EAM (force field) predicts that FePtNi$_2$ (No. 65) has a minimum optical phonon frequency ω$_{min}$ at the Γ point (imaginary modes negative) of 76.25 cm⁻¹. PET-OMAD-S (machine-learned potential) gives a sheet of SnO (remark: doubtful: it relaxed to a cell whose proportions differ from the given one's by over 8%) a minimum optical phonon frequency ω$_{min}$ at the Γ point (imaginary modes negative) of 94.72 cm⁻¹. DFT (LDA) gives LaAgO$_2$ (No. 166) (uniaxial strain ε = -1% along [0001]) a minimum optical phonon frequency ω$_{min}$ at the Γ point (imaginary modes negative) of 87.07 cm⁻¹. DFT-PBE gives ordered CdSe$_{0.5}$Te$_{0.5}$ (No. 160) (+2% equibiaxial strain in (0001)) a minimum optical phonon frequency ω$_{min}$ at the Γ point (imaginary modes negative) of 31.95 cm⁻¹. PET-OMAD-S (machine-learned potential) predicts that Cs2CuScBr6 (P4/mmm) has a minimum optical phonon frequency ω$_{min}$ at the Γ point (imaginary modes negative) of -26.23 cm⁻¹. DFT-PBE predicts that CaMgAsI (No. 25) has a minimum optical phonon frequency ω$_{min}$ at the Γ point (imaginary modes negative) of 39.32 cm⁻¹, an average high-frequency dielectric constant of 5.337 and a static refractive index n(0) averaged over directions of 2.310. PET-MAD-S 1.6 (machine-learned potential) gives ordered In$_{0.5}$Al$_{0.5}$Sb (No. 115) ([001], [110] shear strain component = +3%) a minimum optical phonon frequency ω$_{min}$ at the Γ point (imaginary modes negative) of 49.00 cm⁻¹. PET-OMAD-S (machine-learned potential) gives GaB$_2$As$_2$Sb (No. 156) a minimum optical phonon frequency ω$_{min}$ at the Γ point (imaginary modes negative) of 64.49 cm⁻¹. PET-OMat-S (machine-learned potential) predicts that a sheet of Ge2SSe (+1% biaxial strain in its plane) (remark: doubtful: it relaxed to a cell whose proportions differ from the given one's by over 8%) has a minimum optical phonon frequency ω$_{min}$ at the Γ point (imaginary modes negative) of 74.51 cm⁻¹. DFT-PBE gives ordered GaP$_{0.6}$As$_{0.4}$ (No. 160) a minimum optical phonon frequency ω$_{min}$ at the Γ point (imaginary modes negative) of 49.81 cm⁻¹. MACE-MPA-0 (machine-learned potential) gives ordered TaGa$_{0.5}$Al$_{0.5}$ (No. 65) a minimum optical phonon frequency ω$_{min}$ at the Γ point (imaginary modes negative) of 47.77 cm⁻¹. PET-MAD-S 1.6 (machine-learned potential) gives ScZn$_3$B (No. 221) a minimum optical phonon frequency ω$_{min}$ at the Γ point (imaginary modes negative) of -172.0 cm⁻¹. CHGNet 0.3.0+D3(BJ) (machine-learned potential) gives cubic perovskite CsPbBr$_3$ a minimum optical phonon frequency ω$_{min}$ at the Γ point (imaginary modes negative) of -26.03 cm⁻¹. PET-MAD-S 1.6 (machine-learned potential) predicts that GeSi$_5$ (No. 156) (P = 3 GPa) has a minimum optical phonon frequency ω$_{min}$ at the Γ point (imaginary modes negative) of 57.58 cm⁻¹. PET-MAD-S 1.6 (machine-learned potential) predicts that Na2AuP (Cmcm) has a minimum optical phonon frequency ω$_{min}$ at the Γ point (imaginary modes negative) of 55.90 cm⁻¹. DFT-PBE predicts that TaNbN (P4/nmm) has a minimum optical phonon frequency ω$_{min}$ at the Γ point (imaginary modes negative) of 95.50 cm⁻¹. DFT (LDA) gives IrCu$_3$ (No. 225) a minimum optical phonon frequency ω$_{min}$ at the Γ point (imaginary modes negative) of 155.1 cm⁻¹. PBE+D3(BJ) gives I-AuBr (No. 141) a minimum optical phonon frequency ω$_{min}$ at the Γ point (imaginary modes negative) of 14.35 cm⁻¹. DFT-PBEsol predicts that wurtzite CdTe (P63mc) (+0.5% biaxial strain in the (0001) plane) has a minimum optical phonon frequency ω$_{min}$ at the Γ point (imaginary modes negative) of 26.21 cm⁻¹. DFT-PBEsol gives In$_3$Bi (No. 225) a minimum optical phonon frequency ω$_{min}$ at the Γ point (imaginary modes negative) of 59.02 cm⁻¹. PBE+D3(BJ) gives VSnSe$_4$ (No. 164) a minimum optical phonon frequency ω$_{min}$ at the Γ point (imaginary modes negative) of 29.54 cm⁻¹. DFT (LDA) gives ordered AlTe$_{0.25}$Se$_{0.25}$S$_{0.5}$ (No. 6) a minimum optical phonon frequency ω$_{min}$ at the Γ point (imaginary modes negative) of 55.02 cm⁻¹. PET-OMAD-S (machine-learned potential) predicts that a freestanding sheet of C has a minimum optical phonon frequency ω$_{min}$ at the Γ point (imaginary modes negative) of 874.6 cm⁻¹. MACE-MPA-0 (machine-learned potential) gives cubic BaTiO$_3$ (No. 221) a minimum optical phonon frequency ω$_{min}$ at the Γ point (imaginary modes negative) of -234.1 cm⁻¹.